Simulation summary

Calculations on SnGe7C4 (P3m1) with r2SCAN (remark: doubtful) yield a N(E) within ~0.4 eV of EF of 0.140 states/eV per atom.
With GFN1-xTB (tight binding), we obtain for monoclinic ZrW2TaSeS7 (Pm) (remark: doubtful: it relaxed to a cell whose proportions differ from the given one's by over 8%) a N(E) within ~0.4 eV of EF of 0.546 states/eV per atom and an alloy formation enthalpy from the Pmm2 parent compounds TaW2ZrS8 and TaW2ZrSe8 of 10.05 meV atom⁻¹.